Calculated properties

- K2ZnTe2 [No. 15], neutral antisite Te on the Zn sublattice, relative to the pure elements, supercell of 30 atoms: HSE06 (remark: doubtful: it includes the strain energy of another functional's geometry) E_f 2.43 eV
- SrScCuSeTe2 [No. 63], neutral antisite Sc on the Sr sublattice, relative to the pure elements, supercell of 36 atoms: r²SCAN (remark: doubtful: it includes the strain energy of another functional's geometry) E_f 2.17 eV
- Ti2Rh9Cu [No. 123], neutral Ti vacancy, relative to the pure elements, supercell of 48 atoms: HSE06 (remark: doubtful: it includes the strain energy of another functional's geometry) E_f 5.40 eV
- Y8Si3Te3Se [No. 166], neutral Si vacancy, relative to the pure elements, supercell of 30 atoms: SevenNet-0 (machine-learned potential) E_f 2.48 eV
- AuInSb [F-43m], neutral Sb-on-Au antisite, 48-atom cell, from the pure elements: GGA-PBEsol (remark: doubtful) E_f 0.84 eV
- Sn3Ge7 [No. 44], neutral Sn vacancy (site 3 of 3), 30-atom cell, Sn-rich growth conditions: HSE06 (remark: doubtful: it includes the strain energy of another functional's geometry) E_f 3.08 eV
- La8RuIrPt2 [No. 10], neutral Pt vacancy, relative to the pure elements, supercell of 24 atoms: r2SCAN+SOC (remark: doubtful: it includes the strain energy of another functional's geometry) E_f 2.79 eV
- ZrFe6P4 [No. 187], neutral antisite P on the Fe sublattice (11-fold site), relative to the pure elements, supercell of 33 atoms: r²SCAN E_f 2.07 eV